DFT results

formula	symmetry	functional	computed band gap [eV]
MoSnO₄	P2₁3	HSE06	3.96
Mo₃TiRb₂O₁₂	C2	r2SCAN	3.39
MoSi₂	Pnma	HSE06	0.00
ScGeSe3	R-3	r2SCAN	1.41
Ag₂SiO₃	P2₁/c	HSE06	1.83
Li₂Ge₂TeSe₂	R3̄m	HSE06	1.52
LaGaGeO5	Pbam	r2SCAN	3.48
AlBe₃AsTe₃	Pmn2₁	HSEsol	2.41
Ta₄Na₃KSi₈O₂₈	P1	HSE06	6.00
Nb₂SrSi₄O₁₄	Pc	HSE06	5.40
GaGeAsTe	R3m	r2SCAN+rVV10	0.31
Ac3SbO3	Pnma	HSE06	1.09
CuCaLiSiS₄	Pc	DD-RSH-CAM with spin-orbit coupling	4.61
HfB₂O₅	Pmn2₁	r2SCAN	4.63
Al₄GeC₄	P6₃mc	HSE06	1.30
AlGeSe	R3̄m	HSE06 with spin-orbit coupling	1.29